| compound | space group | functional | result |
|---|---|---|---|
| Ba<sub>5</sub>P<sub>4</sub> | Pnma | r²SCAN+rVV10 shifted to the HSE06 gap | long-wavelength refractive index 2.87; ε<sub>∞</sub> 8.23; optical constant n at 589 nm 3.67; long-wavelength birefringence 0.029; birefringence at 589 nm 0.238; energy at which direct absorption first reaches 1 per micrometre 1.78 eV |
| ordered Cs<sub>0.5</sub>K<sub>0.5</sub>InCl<sub>2</sub> | P2/m | r²SCAN+rVV10 | electron effective mass 0.54 mₑ |
| GaNa<sub>2</sub>O<sub>3</sub>Rb | Cmcm | r²SCAN | Bader volume averaged over Rb sites 24.3 Å3; Bader volume averaged over Na sites 8.7 Å3; Bader volume averaged over Ga sites 8.9 Å3; Bader volume averaged over O sites 18.0 Å3 |
| CaSb3 | C2/m | r²SCAN+rVV10 | R(450 nm) 55 %; R(550 nm) 55 %; R(633 nm) 53 %; R(650 nm) 52 % |
| NaNiP<sub>2</sub>Re | I-4m2 | r²SCAN | formation enthalpy -0.50 eV/atom |
| ordered Sr<sub>0.5</sub>Ca<sub>0.5</sub>SnBr<sub>4</sub> | P2/m | r²SCAN+rVV10 shifted to the HSE06 gap | real part of the refractive index at 589 nm with the electric field 43° off the a axis 2.10; refractive index at 589 nm at 44° to the c axis 2.14; refractive index for 589 nm light polarised parallel to the b-axis 2.15 |
| C<sub>17</sub>H<sub>13</sub>NO<sub>5</sub> | P-1 | r²SCAN+rVV10 | energy separation ΔE to the next valence band 0.19 eV |
| Br<sub>2</sub>O<sub>2</sub>Pb<sub>3</sub> | Pnma | r²SCAN+rVV10 shifted to the HSE06 gap | long-wavelength refractive index 2.28; ε<sub>∞</sub> 5.19; optical constant n at 589 nm 2.39; long-wavelength birefringence 0.034; birefringence at 589 nm 0.053; V<sub>d</sub> 15 |